DFT results

Calculations on the elementary step CH3CH2OH* → CH3CH2O* + H* on Cl-covered Ru(0001) with 5.9 preadsorbed Cl atoms per nm² (surface cell area 1.02 nm²) with harmonic transition-state theory on RPBE//rev-vdW-DF2 yield a log10 of the forward rate constant in s⁻¹ (200 °C) of 3.4, a log10 of the forward rate constant in s⁻¹ (300 °C) of 5.0, a log10 of the forward rate constant in s⁻¹ (400 °C) of 6.2 and a log10 of the backward rate constant in s⁻¹ (300 °C, per site at unit coverages) of 8.4.
Calculations on the elementary step HCOOH* → HCOO* + H* on Cl-covered Ir(111) with 7.8 preadsorbed Cl atoms per nm² (surface cell area 1.03 nm²) with harmonic transition-state theory on RPBE//rev-vdW-DF2 (remark: the search may have missed a lower arrangement of the layer) yield a log10 of the forward rate constant in s⁻¹ (200 °C) of -8.0, a log10 of the forward rate constant in s⁻¹ (300 °C) of -4.7, a log10 of the forward rate constant in s⁻¹ (400 °C) of -2.5, a log10 of the backward rate constant in s⁻¹ (300 °C, per site at unit coverages) of 7.0 and a log10 of the reaction probability per collision from the gas (300 °C, if the layer doesn't block it) of -21.0.
Calculations on the reaction Hf(MeCp)2(NH2)* → Hf(MeCp)2* + NH2* on Hf/N-terminated HfN(100) with harmonic transition-state theory on r2SCAN+rVV10//rev-vdW-DF2 (remark: the same calculation in rev-vdW-DF2 missed its lab check on barriers) yield a log10 of the forward rate constant in s⁻¹ (200 °C) of 3.2, a log10 of the forward rate constant in s⁻¹ (300 °C) of 5.1, a log10 of the forward rate constant in s⁻¹ (400 °C) of 6.4 and a log10 of the backward rate constant in s⁻¹ (300 °C, per site at unit coverages) of 8.0.
With harmonic transition-state theory on rev-vdW-DF2, we obtain for Si2Cl6* dissociation into SiCl2SiCl3* and Cl* on Si-terminated Mo3Si(110) with 5.9 preadsorbed Br atoms per nm² (surface cell area 1.35 nm²) (remark: this method missed its lab check on clean surfaces' barriers; DFT didn't follow the whole path; may be too fast, as any rise to the separated fragments isn't counted) a log10 of the forward rate constant in s⁻¹ (200 °C) of -1.0, a log10 of the forward rate constant in s⁻¹ (300 °C) of 1.2, a log10 of the forward rate constant in s⁻¹ (400 °C) of 2.9 and a log10 of the reaction probability per collision from the gas (300 °C, if the layer doesn't block it) of -12.8.
With harmonic transition-state theory on rev-vdW-DF2, we obtain for Cu–P(CH3)3 bond cleavage in Cu(P(CH3)3)*, giving Cu* and P(CH3)3*, on Al/Cu-terminated η2-CuAl(001) (axes b < c < a) (remark: this method missed its lab check on barriers) a log10 of the forward rate constant in s⁻¹ (200 °C) of 3.8, a log10 of the forward rate constant in s⁻¹ (300 °C) of 5.4, a log10 of the forward rate constant in s⁻¹ (400 °C) of 6.4 and a log10 of the backward rate constant in s⁻¹ (300 °C, per site at unit coverages) of 8.2.
With harmonic transition-state theory on optB88-vdW//rev-vdW-DF2, we obtain for the reaction MoHCp(CO)3* → MoCp(CO)3* + H* on Mo(110) precovered with 9.1 NH per nm² (1.75 nm² cell) (remark: the same calculation in rev-vdW-DF2 missed its lab check on clean surfaces' barriers; an adsorbed state may be short-lived; it may split as it lands; the layer has a lower arrangement that the search missed; no saddle was found on the path; may be too fast, as any rise to the separated fragments isn't counted) a log10 of the forward rate constant in s⁻¹ (200 °C) of 10.5, a log10 of the forward rate constant in s⁻¹ (300 °C) of 11.1 and a log10 of the forward rate constant in s⁻¹ (400 °C) of 11.5.
Calculations on the surface step Rh(CH2CHCH2)(CO)2(ads) → Rh(CO)2(ads) + CH2CHCH2(ads) on Al/Rh-terminated RhAl(110) with a preadsorbed CH3 coverage of 5.9 nm⁻² (surface cell area 1.01 nm²) with harmonic transition-state theory on optB88-vdW//rev-vdW-DF2 (remark: the same calculation in rev-vdW-DF2 missed its lab check on clean surfaces' barriers; the barrier may be too high, as the path starts above the reactants' lowest state; the layer rearranges into a higher form than its reference, and a lower one may exist; the saddle is mainly another motion than the bond's breaking; may be too fast, as any rise to the separated fragments isn't counted) yield a log10 of the forward rate constant in s⁻¹ (200 °C) of -5.5, a log10 of the forward rate constant in s⁻¹ (300 °C) of -2.2, a log10 of the forward rate constant in s⁻¹ (400 °C) of 0.1 and a log10 of the reaction probability per collision from the gas (300 °C, if the layer doesn't block it) of -4.2.
Calculations on the reaction Ni(CH2CHCH2)(Cp)* → Ni(CH2CHCH)(Cp)* + H* on Ni/Si-terminated NiSi(111) precovered with 7.8 Ni per nm² (1.16 nm² cell) with harmonic transition-state theory on RPBE//rev-vdW-DF2 (remark: an adsorbed state may be short-lived; the barrier may be far too high, as the path may not begin at the reactant's lowest pose; may be too fast, as any rise to the separated fragments isn't counted) yield a log10 of the forward rate constant in s⁻¹ (200 °C) of 5.3, a log10 of the forward rate constant in s⁻¹ (300 °C) of 6.6 and a log10 of the forward rate constant in s⁻¹ (400 °C) of 7.6.